First-principles data

According to MS2, Hf5Pt3 in P-4m2 (+1% uniaxial strain along [001]) has a density of electronic states g(E) within roughly 0.2 eV on either side of the Fermi level of 0.723 states/eV per atom.

According to PET-OMat-S (machine-learned potential), Ag₂SiSe₂Te in Cmc2₁ has a modulus of rigidity (Hill average) of 14.15 GPa, a Young's modulus E in the Hill approximation of 38.28 GPa, a Hill-averaged Poisson ratio of 0.353, a longitudinal sound velocity vl (polycrystalline) of 3.414 km s⁻¹, a polycrystalline transverse sound velocity of 1.628 km s⁻¹ and a Debye temperature from elastic wave velocities of 180.7 K.

According to BEEF-vdW, GaInCd₂Ag₄ in Cmmm has a wavenumber of the lowest-lying optical phonon at the Brillouin zone centre (negative if imaginary) of 23.16 1/cm.

According to LDA, AsF₄ in P1 (at 1.5 GPa) has a computed minimum vertical band gap of 4.457 eV.